At the PET-OMat-S (machine-learned potential) level, N5Nb3Zr2 (No. 139) (remark: without LO-TO splitting) shows a highest Γ-point phonon frequency of 547 1/cm. According to PET-MAD-S 1.6 (machine-learned potential), ordered Hf0.5Zr0.5Si (No. 14) (under uniaxial strain of -3% in the [001] direction) has a strain energy Es of 10.75 meV per atom and a uniaxial stress (tension positive) of -6.783 GPa. According to LAK, Hf2O8TaTi (No. 10) has a magnetic moment of 0.05 μ_B/atom. At the GGA-PBEsol level, OsRu3Sb8 (No. 12) shows a formation energy from the elements of -0.20 eV per atom. According to SevenNet-0+D3(BJ) (machine-learned potential), AlN7Sc6 (No. 71) has a lowest Γ-point phonon frequency excluding acoustic modes (imaginary reported as negative) of -64.69 1/cm. According to GGA-PBE, CaNi2 (No. 227) (lattice fixed to that of CaPd2) has an average nearest-neighbor distance ⟨dNN⟩ of 2.894 angstrom and a mean distance between the nickel site and the 6 closest atoms of 2.737 angstrom. At the GGA-PBE level, MoRh3Zr2 (No. 166) ((0001) in-plane biaxial strain of +3%, no out-of-plane cell relaxation) shows a density of states within about 0.2 eV of the Fermi energy of 1.004 states/eV per atom, a strain energy Es of 38.30 meV per atom and a mean in-plane stress σ∥ (positive = tensile) of 11.22 GPa. At the GGA-PBE level, Ge3Si2Sn (No. 8) shows a computed band-gap energy of 0.00 eV. At the GGA-PBEsol level, AlB2N4Y (No. 156) shows a hole eff. mass (directional harmonic avg.) of 0.775 m0. At the r²SCAN level, PtCuAl4 (Cmmm) (at 3 GPa) shows a lattice constant a of 5.680 angstrom, a cell length b of 8.308 angstrom, a lattice parameter c of 4.152 angstrom, a crystallographic density Dx of 6.214 g/cm³, an average nearest-neighbor distance ⟨dNN⟩ of 2.502 angstrom and a shortest Pt–neighbor distance in the first coordination shell of 2.516 angstrom. At the GW (G0W0 from PBE) level, GeSi3 (R3m) shows a computed lowest direct bandgap of 1.793 eV. At the revTPSS level, Fe2NiSi (No. 216) shows a density of states within about 0.2 eV of the Fermi energy of 0.771 states/eV per atom, a mean magnitude of the group velocity on the Fermi surface of 3.263 10⁵ m/s, a degree of spin polarisation around EF of -44.24 % and a largest atomic spin magnetic moment of 2.600 μ_B. At the GGA-PBE level, InNO4 (No. 154) (under uniaxial strain of -2% in the [11-20] direction) shows an atomic volume of 10.3 Å^3/atom. According to MACE-MPA-0 (machine-learned potential), Li2MnO8V3 (No. 160) has an atomic volume of 11.1 Å^3/atom. According to GGA-PBEsol, Ge3N8Zr3 (No. 146) (remark: doubtful: it includes the strain energy of another functional's geometry) has a formation energy from the elements of -0.69 eV per atom. At the GGA-PBE level, TiO2 (titanium dioxide) (No. 180) shows a computed band-gap energy of 3.33 eV. In the lab, TiO2 (phase not stated) shows a band gap of 3.0 eV (bulk).